Computed values

| compound | symmetry | system | functional | remark | result |
|---|---|---|---|---|---|
| trigonal Ba2SrAu6 | #162 | neutral strontium-on-barium antisite, 27-atom cell, chemical potentials of the pure elements | DFT-HSE06 | doubtful: it includes the strain energy of another functional's geometry | formation enthalpy 0.07 eV |
| TaCo2 | Fd-3m | Re substituting for Co, 1 in 16 | DFT-r2SCAN | - | D(E) averaged from about 0.4 eV below to about 0.4 eV above EF 1.047 states/eV per atom; spin polarization P close to the Fermi level -3.48 %; largest single-site spin moment (m_max) 1.471 μ_B |
| Hf6AuAs2 | P-62m | - | DFT-PBEsol | - | D(E) averaged from about 0.2 eV below to about 0.2 eV above EF 0.585 states/eV per atom; modulus of rigidity (Hill average) 71.12 GPa; polycrystalline Young's modulus (Hill) 183.6 GPa; elastic stiffness c11 240.1 GPa; elastic stiffness c12 101.4 GPa; elastic stiffness c13 110.5 GPa |
| Ti2Co | - | (001) thin film, thickness ≈ 10 Å, indexed as {100} in the underlying cubic cell, Zr substituted for the outermost Ti | DFT-PBEsol | - | calculated band-gap energy 0.00 eV |
| rhombohedral Co3Ni | #166 | - | DFT-PBEsol | - | magnetization M 1.36 μB/atom |
| tetragonal HfTi4N4 (001) | #87 | 6.3-Å-thick slab | rev-vdW-DF2 | - | D(E) averaged from about 0.2 eV below to about 0.2 eV above EF 0.410 states/eV per atom |
| monoclinic Rb6Na2Au4BiSb3 | #8 | - | DFT-PBEsol | - | CBM effective mass 0.31 m_0 |
| orthorhombic La2Cu2O5 | #55 | substitutional zirconium impurity at the copper site, 1/8 substitution | DFT-PBEsol | - | D(E) averaged from about 0.4 eV below to about 0.4 eV above EF 0.207 states/eV per atom |